crystal	space group	case	theory	first plasmon energy E_p (best-conducting or mean polarisation) [eV]
Sr-Ni compound SrNi5	P6/mmm	wavelength: 633, thickness: 10	r²SCAN, for the best-conducting or the mean polarisation	7.48
YNi2Ge2 (yttrium nickel germanide)	I4/mmm	wavelength: 633, thickness: 10	r²SCAN, for the best-conducting or the mean polarisation	17.04